Calculated properties

PBE0-D3(BJ)/SMD//B3LYP-D4 gives aq. Br2 oxidation of Ga(OH)2(H2O)-SbH2 (Ga-Sb bond, GaSb cluster model) (with 3 extra water molecules treated explicitly, 1 mol L⁻¹ etchant, oxidation via a multistep mechanism) (remark: this method missed its lab check; in ωB97M-V/SMD it lies below a neighboring minimum, so is no barrier from that side; includes the metal's uptake of water; the metal may hold too few waters) a ΔG‡ for Ga-Sb bond cleavage via TS3 measured from the separated reactants at 25 °C of -204.8 kJ/mol.
r2SCAN-D4/SMD//B3LYP-D4 predicts that the combined attack of H3PO4 and H3O⁺ on a Si(OSiH3)(OH)F-OSiH3 cluster representing SiO2 with Si–O bond rupture in aqueous medium (3 extra explicit H2O, [preassociated etchant] = 1 M, associative mechanism) (remark: this method missed its lab check; in ωB97M-V/SMD it lies below a neighboring minimum, so is no barrier from that side) has a ΔG‡ for Si-O bond cleavage via TS3 measured from the separated reactants at 25 °C of 67.0 kJ/mol.
ωB97M-V/SMD//B3LYP-D4 predicts that Si–N bond cleavage in the silicon nitride cluster model Si(OH)F2-NHSiH3 by F⁻ with NH4⁺ in aqueous solution (3 extra explicit H2O, [preassociated etchant] = 1 M, associative mechanism) (remark: this method missed its lab check; in ωB97M-V/SMD it lies below a neighboring minimum, so is no barrier from that side) has a Gibbs free energy change at 25 °C from the isolated reactants to the third transition state (transfer of hydrogen) of 10.3 kJ/mol.
r2SCAN-D4/SMD//B3LYP-D4 gives the aqueous cleavage of the Si-O bond of Si(OH)2F-OSiH3 (a cluster model of SiO2) by H3PO4 (2 further explicit waters, etchant at 1 mol/L, associative path) (remark: this method missed its lab check; in ωB97M-V/SMD it lies below a neighboring minimum, so is no barrier from that side) a ΔG‡ for Si-O bond cleavage via TS3 measured from the separated reactants at 25 °C of 47.2 kJ/mol.
ωB97M-V/C-PCM//B3LYP-D4 predicts that the aqueous cleavage of the Si-N bond of Si(CH2SiH3)(OH)2-NHSiH3 (a cluster model of SiCN) by F⁻ with NH4⁺ (3 further explicit waters, etchant at 1 mol/L, its parts already together, associative path) (remark: this method missed its lab check; in ωB97M-V/SMD it lies below a neighboring minimum, so is no barrier from that side) has a Gibbs free energy change at 25 °C from the isolated reactants to the third transition state (transfer of hydrogen) of 39.5 kJ/mol and a ΔG(TS4) vs. separated reactants (Si–N cleavage, 25 °C) of 43.9 kJ/mol.
ωB97M-V/SMD//B3LYP-D4 gives the aqueous cleavage of the Si-O bond of SiF-O at a corner of the cube Si8O12, whose other corners bear H (a cluster model of SiO2) by HF2⁻ (3 further explicit waters, etchant at 1 mol/L, associative path) (remark: this method missed its lab check; in ωB97M-V/SMD it lies below a neighboring minimum, so is no barrier from that side) a Gibbs free energy change at 25 °C from the isolated reactants to the third transition state (transfer of hydrogen) of 23.9 kJ/mol.
LC-ωPBE-D3(BJ)/SMD//B3LYP-D4 predicts that the aqueous cleavage of the Si-N bond of Si(NH2)F2-N(SiH3)2 (a cluster model of silicon nitride) by HF with H3PO4 (3 further explicit waters, etchant at 1 mol/L, its parts already together, associative path) (remark: this method missed its lab check; in ωB97M-V/SMD it lies below a neighboring minimum, so is no barrier from that side) has a Gibbs energy ΔG of transition state 3 (involving 2 hydrogen transfers) at 25 °C referenced to the reactants at infinite separation of -52.8 kJ/mol.
r2SCAN-D4/SMD//B3LYP-D4 predicts that the aqueous cleavage of the Si-N bond of Si(NHSiH3)(OH)2-NHSiH3 (a cluster model of silicon nitride) by OH⁻ with N(CH3)4⁺ (3 further explicit waters, etchant at 1 mol/L, its parts already together, associative path) (remark: this method missed its lab check; in ωB97M-V/SMD it lies below a neighboring minimum, so is no barrier from that side) has a relative Gibbs energy of TS3 (Si-N scission and H transfer, 25 °C, separated reactants = 0) of 25.9 kJ/mol.